First-principles data

Calculations on the gas-phase oxidative addition Ir(EtCp)(CO) + NH3 → IrH(EtCp)(NH2)(CO) with ωB97X-D3(BJ) yield a ΔS_rxn at 298 K and 1 bar of -173.9 J/(mol K) and a zero-point energy difference (products minus reactants) of 6.2 kJ/mol.
With ωB97X-D3(BJ), we obtain for the gas-phase ligand exchange Pt(CH3)2(CO)2 + SiH3N(CH3)2 → Pt(N(CH3)2)(CH3)(CO)2 + SiH3CH3 a ΔS_rxn at 298 K and 1 bar of -27.8 J/(mol K) and a zero-point energy difference (products minus reactants) of -0.5 kJ/mol.
Calculations on the protonolysis reaction TaBr₅ + (CH₃)₃CNH₂ → Ta((CH₃)₃CNH)Br₄ + HBr in the gas phase with ωB97X-D3(BJ) yield a ΔS_rxn at 298 K and 1 bar of -15.8 J/(mol K) and a zero-point energy difference (products minus reactants) of -13.4 kJ/mol.
With ωB97X-D3(BJ), we obtain for the gas-phase abstraction MoCp2Cl2 + SiH3 → MoCp2Cl + SiH3Cl a ΔS_rxn at 298 K and 1 bar of -0.3 J/(mol K) and a zero-point energy difference (products minus reactants) of 5.1 kJ/mol.
Calculations on the gas-phase abstraction Rh(MeCp)(chd) + F → Rh(cyclo[C(CH2)CHCHCHCH])(chd) + HF (chd: 1,3-cyclohexadiene) with ωB97X-D3(BJ) yield a ΔS_rxn at 298 K and 1 bar of 17.3 J/(mol K) and a zero-point energy difference (products minus reactants) of -12.0 kJ/mol.
With ωB97X-D3(BJ), we obtain for the gas-phase ligand exchange Ti(N(CH3)2)2Cl2 + AlH3 → TiH(N(CH3)2)2Cl + AlH2Cl a ΔS_rxn at 298 K and 1 bar of 15.8 J/(mol K) and a zero-point energy difference (products minus reactants) of 2.4 kJ/mol.
Calculations on the vapor-phase protolysis SiH₃N(CH₃)₂ + CH₃CH₂OH -> SiH₂(N(CH₃)₂)(OCH₂CH₃) + H₂ with ωB97X-D3(BJ) yield a ΔS_rxn at 298 K and 1 bar of -56.4 J/(mol K) and a zero-point energy difference (products minus reactants) of -15.0 kJ/mol.
Calculations on the gas-phase ligand exchange Pt(CH3)2(cod) + AlH(CH3)2 → PtH(CH3)(cod) + Al(CH3)3 (cod: 1,5-cyclooctadiene) with ωB97X-D3(BJ) yield a ΔS_rxn at 298 K and 1 bar of 10.6 J/(mol K) and a zero-point energy difference (products minus reactants) of 0.1 kJ/mol.
Calculations on the gas-phase ligand exchange SiH2I2 + TiCl4 → SiHClI2 + TiHCl3 with ωB97X-D3(BJ) yield a ΔS_rxn at 298 K and 1 bar of 20.9 J/(mol K) and a zero-point energy difference (products minus reactants) of -4.0 kJ/mol.
Calculations on the bimolecular gas-phase exchange WH₂Cl₄ + AlH₃ → WH₃Cl₃ + AlH₂Cl with ωB97X-D3(BJ) yield a ΔS_rxn at 298 K and 1 bar of 11.1 J/(mol K) and a zero-point energy difference (products minus reactants) of 8.4 kJ/mol.
With ωB97X-D3(BJ), we obtain for the gas-phase ligand exchange Sb(N(CH3)2)3 + BH3 → SbH(N(CH3)2)2 + BH2N(CH3)2 a ΔS_rxn at 298 K and 1 bar of 20.2 J/(mol K) and a zero-point energy difference (products minus reactants) of 10.3 kJ/mol.
Calculations on the gas-phase reaction MoH2Cp2 + cyclo[NHSiH2NHSiH2] → MoH(NHSiH2NHSiH3)Cp2 (second reactant: a molecular model of a silazane ring of two Si; surface modeled: silicon nitride) with ωB97X-D3(BJ) (remark: a structure keeps a stray imaginary mode) yield a ΔS_rxn at 298 K and 1 bar of -152.4 J/(mol K) and a zero-point energy difference (products minus reactants) of 5.8 kJ/mol.
With ωB97X-D3(BJ), we obtain for the gas-phase abstraction Ti(CH3CH(CH3)O)4 + H → Ti(CH3CH(CH3)O)3(CH3C(CH3)O) + H2 a ΔS_rxn at 298 K and 1 bar of 26.1 J/(mol K) and a zero-point energy difference (products minus reactants) of -9.9 kJ/mol.
Calculations on the vapor-phase oxidative addition (OA) step Ru(CO)₄ + HBr → RuHBr(CO)₄ with ωB97X-D3(BJ) yield a ΔS_rxn at 298 K and 1 bar of -150.8 J/(mol K) and a zero-point energy difference (products minus reactants) of 11.4 kJ/mol.
Calculations on the gas-phase abstraction Ru(acac)3 + H → Ru(CH3C(O)CHC(CH2)O)(acac)2 + H2 (acac: acetylacetonate) with ωB97X-D3(BJ) yield a ΔS_rxn at 298 K and 1 bar of 15.0 J/(mol K) and a zero-point energy difference (products minus reactants) of -8.6 kJ/mol.
Calculations on the gas-phase reaction BCl₂CH₃ + HCl → BCl₃ + CH₄ with ωB97X-D3(BJ) yield a ΔS_rxn at 298 K and 1 bar of -19.2 J/(mol K) and a zero-point energy difference (products minus reactants) of 6.7 kJ/mol.
With ωB97X-D3(BJ), we obtain for the gas-phase oxidative addition Cu(acac) + NH3 → CuH(acac)(NH2) (acac: acetylacetonate) (remark: a species has a lower, rearranged form; a species is a high-lying triplet, not what would really form) a ΔS_rxn at 298 K and 1 bar of -119.1 J/(mol K) and a zero-point energy difference (products minus reactants) of -11.1 kJ/mol.
With ωB97X-D3(BJ), we obtain for the gas-phase ligand exchange Cu(iPr-amd) + BCl3 → CuCl + BCl2N(C(CH3)(NCH(CH3)2))(CH(CH3)2) (iPr-amd: N,N'-diisopropylacetamidinate) a ΔS_rxn at 298 K and 1 bar of -18.2 J/(mol K) and a zero-point energy difference (products minus reactants) of 5.8 kJ/mol.
With ωB97X-D3(BJ), we obtain for the gas-phase reaction Ga(C₂H₅)(CH₃O)₂ + CH₃OH → Ga(CH₃O)₃ + C₂H₆ a ΔS_rxn at 298 K and 1 bar of -10.9 J/(mol K) and a zero-point energy difference (products minus reactants) of 0.3 kJ/mol.
Calculations on the gas-phase oxygen transfer CoCl2 + N2O → CoOCl2 + N2 with ωB97X-D3(BJ) yield a ΔS_rxn at 298 K and 1 bar of 18.3 J/(mol K) and a zero-point energy difference (products minus reactants) of -7.7 kJ/mol.
Calculations on the gas-phase ligand exchange WH(O)Cl3 + SiH4 → WH2(O)Cl2 + SiH3Cl with ωB97X-D3(BJ) yield a ΔS_rxn at 298 K and 1 bar of 18.1 J/(mol K) and a zero-point energy difference (products minus reactants) of 3.9 kJ/mol.
Calculations on the gas-phase protolysis Ni(dmap)2 + CH3OH → Ni(CH3O)(dmap) + Hdmap (Hdmap: 1-dimethylamino-2-propanol, dmap: 1-dimethylamino-2-propoxide) with ωB97X-D3(BJ) yield a ΔS_rxn at 298 K and 1 bar of 79.0 J/(mol K) and a zero-point energy difference (products minus reactants) of -5.3 kJ/mol.
With ωB97X-D3(BJ), we obtain for the gas-phase ligand exchange RhCl(CO)2 + SiF4 → RhF(CO)2 + SiClF3 a ΔS_rxn at 298 K and 1 bar of 13.9 J/(mol K) and a zero-point energy difference (products minus reactants) of -1.4 kJ/mol.
Calculations on the gas-phase oxidative addition Ir(Me-amd)(CO) + CH4 → IrH(Me-amd)(CH3)(CO) (Me-amd: N,N'-dimethylacetamidinate) with ωB97X-D3(BJ) yield a ΔS_rxn at 298 K and 1 bar of -139.5 J/(mol K) and a zero-point energy difference (products minus reactants) of 1.4 kJ/mol.